Calculated properties

Compound & Space group & Functional & Result & measured \\
\hline
SmYNBr3 & C2/m & r2SCAN+rVV10 shifted to the HSE06 gap & refractive index at 589 nm in a direction 21° from the a axis 2.10; b-axis refractive index at 589 nm 2.14; index of refraction at 589 nm for light polarized 52° from the c-axis 2.17 & - \\
Ca3Ce2ZrN6 & C2/m & r2SCAN shifted to the HSE06 gap & index of refraction at 589 nm for light polarized perpendicular to the ab-plane 2.94; refractive index for 589 nm light polarised parallel to the a-axis 3.44; b-axis refractive index at 589 nm 3.46 & - \\
TaNbVO6 & P-31c & r2SCAN+U shifted to the HSE06 gap & ordinary refractive index at 589 nm 2.57; refractive index along the c axis at 589 nm 2.92 & - \\
C9H6Cd2Cl3N7 & P21 & r2SCAN+rVV10 shifted to the HSE06 gap & b-axis refractive index at 589 nm 1.67; refractive index at 589 nm in a direction 18° from the a axis 1.88; index of refraction at 589 nm for light polarized 16° from the c-axis 2.05 & - \\
Cs5Au2OI & Immm & r2SCAN+rVV10 shifted to the HSE06 gap & refractive index for 589 nm light polarised parallel to the a-axis 1.94; b-axis refractive index at 589 nm 2.07; refractive index along the c axis at 589 nm 2.13 & - \\
C32H24N2O2 & P-1 & r2SCAN+rVV10 shifted to the HSE06 gap & refractive index at 589 nm in a direction 51° from the a axis 1.67; refractive index at 589 nm in a direction 39° from the a axis 2.09; index of refraction at 589 nm for light polarized 31° from the c-axis 2.37 & - \\
Na9ScMo6O24 & R-3 & r2SCAN shifted to the HSE06 gap & ordinary refractive index at 589 nm 1.85; refractive index along the c axis at 589 nm 1.83 & - \\
Pb2ZrF8 & Pnma & r2SCAN shifted to the HSE06 gap+SOC & refractive index for 589 nm light polarised parallel to the a-axis 1.80; b-axis refractive index at 589 nm 1.82; refractive index along the c axis at 589 nm 1.81 & - \\
C9H6N2OS2 & P-1 & r2SCAN+rVV10 shifted to the HSE06 gap & refractive index at 589 nm in a direction 30° from the a axis 1.63; index of refraction at 589 nm for light polarized 32° from the c-axis 2.20; RI (λ = 589 nm, close to the ac-plane normal) 3.08 & - \\
C16H13BrO2 & P21 & r2SCAN+rVV10 shifted to the HSE06 gap & refractive index at 589 nm in a direction 42° from the a axis 1.67; b-axis refractive index at 589 nm 1.85; index of refraction at 589 nm for light polarized 23° from the c-axis 2.41 & - \\
SnSiTe3 & C2/m & r2SCAN+rVV10 shifted to the HSE06 gap & b-axis refractive index at 589 nm 2.22; index of refraction at 589 nm almost perpendicular to the ab-plane 3.58; refractive index at 589 nm in a direction 4° from the a axis 4.37 & - \\
KSmGeSe4 & P21 & r2SCAN+rVV10 shifted to the HSE06 gap & index of refraction at 589 nm for light polarized perpendicular to the ab-plane 2.46; b-axis refractive index at 589 nm 2.61; refractive index for 589 nm light polarised parallel to the a-axis 2.65 & - \\
PuF4 & Fmmm & r2SCAN+rVV10 shifted to the HSE06 gap & refractive index for 589 nm light polarised parallel to the a-axis 1.71; b-axis refractive index at 589 nm 1.81; refractive index along the c axis at 589 nm 1.78 & PuF4 (ZrF4 type, C2/c): refractive index 1.577 (single crystal, at 589 nm, least principal value), refractive index 1.612 (single crystal, at 589 nm, middle principal value) \\
C12H10CuN12 & P-1 & r2SCAN+rVV10 shifted to the HSE06 gap & index of refraction at 589 nm along a principal axis tilted 55° from b 1.58; index of refraction at 589 nm for light polarized 37° from the c-axis 1.86; refractive index at 589 nm in a direction 33° from the a axis 1.91 & - \\
Rb2VBr4Cl2 & I4/mmm & r2SCAN+U+rVV10 shifted to the HSE06 gap & ordinary refractive index at 589 nm 2.24; refractive index along the c axis at 589 nm 2.57 & - \\
CuInHfS3 & P21/m & r2SCAN shifted to the HSE06 gap & refractive index at 589 nm in a direction 25° from the a axis 3.11; b-axis refractive index at 589 nm 3.24; index of refraction at 589 nm for light polarized 47° from the c-axis 3.31 & - \\